Calculated properties

* PdFeTiSi2 (space group I-4m2), keeping the ZrFePdSi2 lattice: PBE DOS near EF (about ±0.2 eV) 0.714 states/eV per atom
* Be (space group P6_3/mmc), -0.8% equibiaxial strain in (0001): PBE DOS near EF (about ±0.2 eV) 0.066 states/eV per atom
* Ge-IV, +3% equibiaxial strain in (110): PBE DOS near EF (about ±0.2 eV) 0.221 states/eV per atom, elastic strain energy 14.06 meV atom⁻¹, mean biaxial stress (tension positive) 3.179 GPa
* CoAg (space group R-3m): PBE DOS near EF (about ±0.2 eV) 1.004 states/eV per atom, mean Fermi velocity ⟨vF⟩ 3.517 10⁵ m/s, spin polarization around the Fermi energy -70.58 %, highest spin moment of any atom 1.835 μB, energy difference ΔE with respect to the Cmmm phase -46.21 meV atom⁻¹
* FeNiLuO4 (space group R3m), +3.6% equibiaxial strain in (0001): r2SCAN DOS near EF (about ±0.2 eV) 0.359 states/eV per atom, spin polarization around the Fermi energy -84.82 %, highest spin moment of any atom 4.071 μB
* Sn2CuIn (space group Pmma): LAK DOS near EF (about ±0.2 eV) 0.396 states/eV per atom
* WNbS2Se2 (space group P3m1): rev-vdW-DF2 DOS near EF (about ±0.2 eV) 0.475 states/eV per atom
* NbPb2BiO6 (space group P4/mmm): PBEsol DOS near EF (about ±0.2 eV) 0.225 states/eV per atom
* Hf5CN4 (space group I4/mmm), uniaxial [110] strain of -1.5%: PBEsol DOS near EF (about ±0.2 eV) 0.277 states/eV per atom
* TiScO3 (space group R-3c): PBEsol DOS near EF (about ±0.2 eV) 0.447 states/eV per atom, spin polarization around the Fermi energy 73.64 %, highest spin moment of any atom 0.539 μB
* WHf4Si5 (space group R-3m), 9 GPa: PW91 DOS near EF (about ±0.2 eV) 0.302 states/eV per atom
* D023 TiAl3 (space group I4/mmm): PBEsol DOS near EF (about ±0.2 eV) 0.351 states/eV per atom
* CoPdGe2 (space group Pmn2_1): LDA (VWN) DOS near EF (about ±0.2 eV) 0.391 states/eV per atom
* ordered Ni2In0.5Ga0.5Sn (space group Pmmm), keeping the Ni4InGaAl2 lattice: r2SCAN DOS near EF (about ±0.2 eV) 0.240 states/eV per atom
* CoMo2 (space group Fm-3m), 8 GPa: AM05 DOS near EF (about ±0.2 eV) 1.219 states/eV per atom
* GeSSe (space group P3m1), uniaxial [11-20] strain of +2%: PBE+D3(BJ) DOS near EF (about ±0.2 eV) 0.210 states/eV per atom, elastic strain energy 2.224 meV atom⁻¹, uniaxial stress (+ tensile, − compressive) 1.753 GPa